Calculated properties

We ran PBEsol on Mg4ZnAl (I422) and found that its bulk resistivity at room temperature is 7.7 uOhm cm.

We ran r2SCAN on BaLaZr2O5 (P4/mmm) and found that its bulk resistivity at room temperature is 105.8 uOhm cm.

When V2In (I4/mmm) (-1.5% uniaxial strain along [001]) is calculated with r2SCAN, the bulk resistivity at room temperature is 16.4 uOhm cm.

We ran r2SCAN on orthorhombic N2Nb2RuTi (Imm2) (in the unit cell of TiMo2RuN2) and found that its bulk resistivity at room temperature is 46.3 uOhm cm.

When rhombohedral AuBaMg2 (R3m) is calculated with PBEsol, the bulk resistivity at room temperature is 31.4 uOhm cm.

When hexagonal Ru2Ta (P-6m2) is calculated with PBEsol, the bulk resistivity at room temperature is 31.7 uOhm cm.

When tetragonal B2NbTi2 (P4/mbm) is calculated with r2SCAN, the bulk resistivity at room temperature is 27.9 uOhm cm.

We ran r2SCAN on Cd2Y (Fd-3m) and found that its bulk resistivity at room temperature is 41.2 uOhm cm.

We ran PBEsol on MgTaRh2 (I4/mmm) and found that its bulk resistivity at room temperature is 18.4 uOhm cm.

We ran PBEsol on Cu6InSn (Fm-3m) and found that its bulk resistivity at room temperature is 5.8 uOhm cm.

We ran PBEsol on hexagonal MoN4Ti3 (P-6m2) (in the unit cell of W3MoN4) and found that its bulk resistivity at room temperature is 55.0 uOhm cm.

We ran r2SCAN on tetragonal C2N2NbTi3 (I4/mmm) and found that its bulk resistivity at room temperature is 24.3 uOhm cm.